Computed values

1. Si(111) with every top Si atom bearing a single H, etch step (*Si)2SiF2 + HF(g) → (*Si)SiF3 + *SiH (HF breaking the Si-Si back bond; once the site has reacted with 1 HF), simulation cell with a 1.15 nm² cross-section parallel to the surface: HSE06-D3(BJ)//r2SCAN+rVV10 (remark: not checked against measurements) adsorption energy before reaction (negative if bound) -0.25 eV, energy change from the separated reactants to the product -1.03 eV
2. Rb (space group Im-3m), r2SCAN structure: LAK + Boltzmann transport with a constant mean free path (remark: the same calculation in r2SCAN missed its lab check) ordinary Hall coefficient for ω<sub>cτ</sub> ≪ 1 at 295 K (R<sub>H</sub> < 0 for electrons) -5.92 ×10⁻¹⁰ m³/C
3. bare (0001) face of ruthenium, reaction [C2H5O]* + Ru(PhEt)(Et-chd) → [C2H5O]Ru(PhEt)* + Et-chd (Ru(PhEt)(Et-chd) = (1-ethyl-1,4-cyclohexadiene)(ethylbenzene)ruthenium) at a full inhibitor layer of ethanol (bound by EtOH → C2H5O* + ½ H2; 5.7 per nm²), less one molecule per cell,, at a gas pressure of 10 Pa, in a 1.57 nm² simulation cell: transition-state theory on optB88-vdW//r2SCAN+rVV10 (remark: not checked against measurements; from a constrained structure, not a true saddle; the true top may be higher; with estimated vibrations) activation energy for reaction out of the adsorbed state from the Arrhenius equation at 250 °C 2.97 eV, base-10 logarithm of the unimolecular rate constant from the adsorbed state in s⁻¹ at 250 °C -15.0, log10 of the reactive uptake coefficient at 250 °C -26.8
4. monoclinic HfO2 (space group P21/c), Si on Hf's site next to interstitial O, charge 0, on the O site with 4 Hf at 2.14 to 2.25 Å, atom: Si with 5 O at 1.68 to 1.83 Å, part of the defect: DFT-r2SCAN ground-state partial charge on silicon from Bader analysis 3.18 e
5. gas-phase ion-pair formation e⁻ + BCl3(NHMe2) → BCl3⁻ + HNMe2⁺ + e⁻: PBE0-D3(BJ)//ωB97X-D3(BJ) (remark: not checked against measurements) thermodynamic threshold (T = 0 K) 8.82 eV
6. amorphous ternary oxide containing indium and zinc in a mole ratio of 1 to 1, O atom (neighbours Zn at 1.95 Å (which has 4 O), Zn at 2.01 Å (4 O), In at 2.23 Å (4 O), In at 2.30 Å (7 O); 2.72 Å from the defect) at an O vacancy (charge +1; the missing O was bonded to 1 In and 3 Zn; nearest metals In at 1.7 Å, Zn at 2.2 Å, Zn at 2.4 Å, Zn at 2.9 Å and Zn at 3.3 Å): HSE06 on r2SCAN geometries (remark: not checked against measurements; a learned potential made the glass; it may ionize in a larger cell; this form is never the stable one in HSE06) isotropic component of the ¹⁷O hyperfine tensor -45.7 MHz, ¹⁷O hyperfine principal value (smallest in magnitude) -34.4 MHz, ¹⁷O hyperfine coupling A<sub>yy</sub> (intermediate-magnitude principal value) -34.6 MHz, oxygen-17 principal hyperfine parameter A of largest magnitude -68.0 MHz
7. amorphous In-Ga-Zn-O (In:Ga:Zn = 2:1:1), In atom (bonded to 6 O; 2.60 Å from the defect) at interstitial H (charge -1; as a hydroxyl; nearest metals In at 2.5 Å, Zn at 2.5 Å, In at 2.6 Å, In at 2.6 Å and Zn at 2.7 Å): LAK on r2SCAN geometries (remark: such values missed their lab check, which had only other elements; a learned potential made the glass; metals trap two of the electrons, and in HSE06 such forms are almost never as stable as charge +1) QCC C_Q for In-115 -119 MHz
8. Zr2Ni2Sn (space group P42/mnm), r2SCAN structure: LAK + Boltzmann transport with a constant mean free path (remark: the same calculation in r2SCAN missed its lab check; the mean Hall coefficient's sign depends on the scattering that is assumed) ordinary low-field Hall coefficient R<sub>H</sub> for B ∥ a at 295 K (negative for electrons) -3.98 ×10⁻¹⁰ m³/C, weak-field ordinary Hall constant at 295 K for a c-axis field (positive if hole-like) 8.33 ×10⁻¹⁰ m³/C, direction-averaged ordinary low-field Hall coefficient R<sub>H</sub> at 295 K (negative for electrons) 0.121 ×10⁻¹⁰ m³/C
9. α-Al<sub>2</sub>O<sub>3</sub>, oxygen vacancy defect adjacent to a fluorine dopant on an oxygen site (Vac<sub>O</sub>–F<sub>O</sub>), lowest-energy configuration for each charge state: DD-r2SCAN (remark: not checked against measurements) charge-state -1 relaxation volume, Fermi level pinned to the valence band edge 8.3 Å3, relaxation volume in charge state -1 with the Fermi level at the conduction band minimum 0.3 Å3, ∂E^f/∂ε<sub>biax</sub>, (001) plane, tensile ε > 0, q = -1, E<sub>F</sub> = VBM -169 meV/%, strain derivative of the defect formation energy for uniaxial stress along [100] (tensile strain positive), charge state -1, E<sub>F</sub> at the VBM, minimum over defect orientations -122 meV/%, upper limit over orientations of the formation energy vs. tensile strain slope, uniaxial stress along [100], charge -1, Fermi energy at the valence band edge 1 meV/%
10. the reaction Ir(cyclo[C(CHCH3)CHCHCHCH])(cod)* → Ir(cod)* + cyclo[C(CHCH3)CHCHCHCH]* on Al/Ir-terminated IrAl(110), cod: 1,5-cyclooctadiene: harmonic transition-state theory on RPBE//rev-vdW-DF2 log10 of the forward rate coefficient in s⁻¹ at 200 °C 12.9, log10 of the forward rate coefficient in s⁻¹ at 300 °C 13.0, log10 of the forward rate coefficient in s⁻¹ at 400 °C 13.1, log10 of the backward rate constant in site⁻¹ s⁻¹ at 300 °C and unit coverages -1.3
11. B at the coincidence-site-lattice interface Ru(0001)/bcc Ta(110), one impurity atom per 0.76 nm², near-coincidence match of 6:5 surface cells, in-plane rotation 19.5°, misfit accommodated by straining the tantalum 0.2% and -1.8%: DFT-r2SCAN (remark: this method missed its lab check; an idealized interface, with no sites tried inside the Ta; the conductor would break within itself first) Rice-Wang change in cleavage work per impurity atom (negative when embrittling), impurity left on the Ru side of the cleaved interface 0.02 eV, solute-induced change in work of separation, with the solute on the Ru side after fracture 0.00 J m⁻²
12. amorphous In-Ga-Zn oxide (In:Ga:Zn = 1:1:2), In atom (neighbours O at 1.99, 2.10, 2.13, 2.14 and 2.16 Å; nearest metal Zn at 3.03 Å; 4.24 Å from the defect) at interstitial H (charge 0; as H on metal; nearest metals Zn at 1.7 Å, In at 2.2 Å, Zn at 2.4 Å, Zn at 2.6 Å and Zn at 3.2 Å): DFT-r2SCAN (remark: a learned potential made the glass; the structure isn't a minimum in HSE06; this form is never the stable one in HSE06) site-projected s spin magnetisation (PAW sphere) -0.001 electrons, p spin population ρ<sub>p</sub> inside the atom's PAW sphere 0.000 electrons, spin-up minus spin-down d occupation in the atom's PAW sphere 0.001 electrons
13. bare 4H-SiC(11-20), etch step CH3F(g) → CH3 (on 1 Si) + F (on 1 Si) (CH3F breaking its C-F bond), simulation cell with a 1.07 nm² cross-section parallel to the surface: r2SCAN+rVV10 (remark: not checked against measurements; its electronic state is in doubt) energy change from the separated reactants to the product -3.32 eV
14. alpha-quartz SiO2 (space group P3221), Al on Si's site next to Ge on Si's site, charge -1, atom: Ge with 4 O at 1.70 to 1.76 Å, part of the defect: DFT-r2SCAN ground-state partial charge on germanium from Bader analysis 2.55 e
15. amorphous In-Ga-Zn-O (In:Ga:Zn = 4:1:1), O atom (bonded to 2 In and 1 Ga; 3.69 Å from the defect) at interstitial H (charge -1; as a hydroxyl; nearest metals Ga at 2.5 Å, Zn at 2.7 Å, In at 2.7 Å, Zn at 3.1 Å and In at 3.2 Å): DFT-r2SCAN (remark: such values missed their lab check; a learned potential made the glass; it may ionize in a larger cell; metals trap two of the electrons, and in HSE06 such forms are almost never as stable as charge +1) ¹⁷O QCC (C_Q) 4.97 MHz, quadrupolar asymmetry parameter η<sub>Q</sub> 0.05
16. Pt<sub>2</sub>ScSi (space group Cmcm, no. 63), after r2SCAN structural relaxation, unit cell with a < c < b: LAK mean Fermi velocity v<sub>F</sub> 6.55 ×10⁵ m/s
17. dissociative (e,2e) reaction of gas-phase SiH<sub>3</sub>(CF<sub>3</sub>) leading to atomic H and rearranged SiH<sub>2</sub>(CF<sub>3</sub>)⁺: ωB97M-V//ωB97X-D3(BJ) (remark: not checked against measurements) thermodynamic threshold (T = 0 K) 10.57 eV
18. RuLuGe (space group Pnma, no. 62), r²SCAN geometry, b < a < c setting: LAK mean Fermi velocity v<sub>F</sub> 3.28 ×10⁵ m/s
19. (100) surface of Si<sub>0.5</sub>Ge<sub>0.5</sub> in the 2×1 reconstruction with one Cl at each end of every dimer, etch step (*Ge)2(*SiCl)GeCl + Cl2(g) → (*Ge)2GeCl2 + *SiCl2 (Cl2 breaking the Ge-Si dimer bond), initial d(Ge–Cl) = 2.16 Å, d(Ge–Ge) = 2.44 and 2.45 Å, d(Ge–Si) = 2.47 Å at the reacting Ge, 2.47 Å bond cleaved, 1.22 nm² supercell: rev-vdW-DF2//r2SCAN+rVV10 (remark: r2SCAN+rVV10 missed its lab check on barriers; a lower path may exist; a state is metallic, and so sensitive to the k-mesh; one random arrangement of the alloy) E(TS) − E(adsorbed reactants) 0.89 eV, E<sub>TS</sub> (relative to separated reactants) 0.69 eV, backward barrier 2.36 eV, overall activation barrier ΔE‡ (largest uphill difference between any state and a subsequent one) 0.89 eV
20. bare (001) surface of the monoclinic polymorph of WO<sub>3</sub>, ordered monolayer of the alcohol C10H5F17O (R-OH → RO* + H*, R = 1H,1H,2H,2H-perfluorodecyl, H* on a surface anion), 1.84 × 10¹⁴ molecules/cm², 1 per cell: r2SCAN+rVV10 on rev-vdW-DF2 geometries (remark: this kind of calculation missed its lab check; such changes were mostly too negative; protons moved, so the layer isn't quite the equation's product) work function shift ΔΦ on coating (vacuum-level step, excluding band bending) -0.42 eV
21. low-density amorphous InGaZnO<sub>4</sub> (5.53 g/cm³), O atom (of a hydroxyl; neighbours Ga at 1.94 Å (which has 5 O), In at 2.22 Å (6 O), In at 2.53 Å (6 O); H at 0.999 Å; 1.0 Å from the defect) at interstitial H (charge -1; as a hydroxyl; nearest metals In at 2.5 Å, Ga at 2.6 Å, In at 2.8 Å, In at 2.8 Å and Zn at 2.9 Å): DFT-r2SCAN (remark: not checked against measurements; a learned potential made the glass; it may ionize in a larger cell; metals trap two of the electrons, and in HSE06 such forms are almost never as stable as charge +1; without the cell's charged background, about 0.2 eV higher per unit of positive charge; with the core hole its sign may differ) initial-state O 1s core-level binding energy shift relative to the O average in the defect-free film 1.07 eV, initial-state O 1s core-level binding energy shift relative to the same atom in the defect-free structure 1.37 eV
22. cyclopentadiene (C5H6) on the mixed Ni/Si termination of NiSi(111): detailed balance with unit sticking on RPBE//rev-vdW-DF2 (remark: the same calculation in rev-vdW-DF2 missed its lab check on binding energies) log10 of the desorption rate constant in s⁻¹ at 200 °C 11.3, log10 of the desorption rate constant in s⁻¹ at 300 °C 12.7, log10 of the desorption rate constant in s⁻¹ at 400 °C 13.6
23. (01-12) facet of InF<sub>3</sub>, reaction In(Me2amd)* + 2 F* → In vacancy + InF2(Me2amd)(g) (Me2amd = N,N'-dimethylacetamidinate) at a top In atom (originally bonded to 6 F), simulation cell with a 1.17 nm² cross-section parallel to the surface: r2SCAN+rVV10 (remark: not checked against measurements) energy required for desorption of the etch product 5.05 eV
24. Cu(111) (clean surface), ordered monolayer of the thiol C4H10S (R-SH → RS* + ½ H2, R = butyl), 4.55 × 10¹⁴ molecules/cm², 1 per cell: optB88-vdW on rev-vdW-DF2 geometries (remark: not checked against measurements; without the metal adatoms that real thiolates bind) reaction energy per molecule relative to the uncoated surface and gas-phase molecules (negative = favorable) -1.49 eV
25. O vacancy in the vicinity of the a-In<sub>3</sub>GaZn<sub>2</sub>O<sub>8</sub>/a-Al<sub>2</sub>O<sub>3</sub> interface, z = 5.2 Å into a-Al<sub>2</sub>O<sub>3</sub> (z = 0 at interface 1), bonding neighbors: 4 Al: DFT-HSE06 (remark: one site in one model) net spin magnetic moment in charge state +1 1 μ_B, shortest Al-Al distance across the vacancy in charge state +1 2.92 Å, largest atomic Hirshfeld spin population, on Al, charge state +1 0.33 μ_B
26. hcp Ru(0001) / one sheet of 2H-TaS2 / hcp Ru(0001) junction, layers from the bottom up, 13:9:13 surface unit cells, at most 1.3% strain, close-packed rows turned 14° then 14° layer by layer, zigzag rows for the sheet: rev-vdW-DF2 (remark: the same calculation in r2SCAN missed its lab check; an idealized interface) work of adhesion (between the 2H-TaS2 and the upper Ru) 1.89 J/m²
27. bimolecular oxidative-addition reaction between CuCl(g) and HCl(g) producing CuHCl₂(g): ωB97M-V//ωB97X-D3(BJ) Eckart tunneling correction factor at 100 °C for the highest transition state on the triplet path 1.4, Eckart tunneling correction factor at 200 °C for the highest transition state on the triplet path 1.2, Eckart tunneling correction factor at 300 °C for the highest transition state on the triplet path 1.1, Eckart tunneling correction factor at 400 °C for the highest transition state on the triplet path 1.1
28. amorphous In-Ga-Zn oxide (In:Ga:Zn = 5:1:6), In atom (bonded to 4 O and 1 H; to 5 O without the defect; 1.87 Å from the defect) at an O vacancy holding one H (charge +1; as H on metal; the missing O was bonded to 1 In, 1 Ga and 2 Zn; nearest metals Ga at 1.8 Å, Zn at 2.0 Å, In at 2.1 Å, Zn at 2.7 Å and Zn at 3.0 Å): LAK on r2SCAN geometries (remark: such values missed their lab check, which had only other elements; a learned potential made the glass) QCC C_Q for In-115 -172 MHz
29. TiO<sub>2</sub>:Sc,Sb (rutile, 4 Sc_Ti + 4 Sb_Ti in 8 f.u.), lowest arrangement found, stress-free, space group Cmmm, the ideal rutile cell's axes a ≤ b, single domain at 0 K and fixed strain: r2SCAN+rVV10 with PBEsol's Born charges and ε∞ (remark: this method missed its lab check; undoped rutile TiO2 comes out much too soft) ⟨ε<sub>s</sub>⟩ 13.9, static dielectric constant ε<sub>0</sub> in the a direction 13.5, static relative permittivity along the b axis 13.5, c-axis static κ 14.6
30. decomposition of N(CH<sub>3</sub>)<sub>2</sub>* to CH<sub>3</sub>NCH<sub>2</sub>* and H* on the Sc/Si-terminated (010) surface of ScSi indexed with c < a < b: r2SCAN+rVV10//rev-vdW-DF2 (remark: not checked against measurements; the program warned about an electronic state) reaction energy relative to isolated adsorbed species, without coadsorbate interactions 0.28 eV
31. O interstitial in an amorphous Ga-Zn mixed oxide (Ga:Zn = 5:1 by moles of metal), at a site where it rests at charge 0 as a peroxide ion, with O bonded to Ga at 1.87 Å, and O bonded to Ga at 1.87 Å, Ga at 2.11 Å: DD-PBE0 (remark: a learned potential made the glass; not checked against measurements, and a related check on crystals missed; a single hole may be bound too weakly; one site in one model; includes a lasting rearrangement of the glass) acceptor level (0/−) below E<sub>c</sub> 2.00 eV, double acceptor level (−/2−) below E<sub>c</sub> 2.82 eV, acceptor ionization energy (0/−) 2.95 eV, double acceptor level (−/2−) above E<sub>v</sub> 2.13 eV
32. initially bare (110)-oriented rutile TiO<sub>2</sub> after a surface uptake of 3.5 × 10¹⁴ HBr/cm², removal of one surface atom as TiBr4(g), simulation cell with a 1.15 nm² cross-section parallel to the surface: HSE06//r2SCAN+rVV10 (remark: not checked against measurements; an upper bound; sensitive to the slab's thickness) removal energy of the most easily removed site found, with surface species providing any ligands 3.37 eV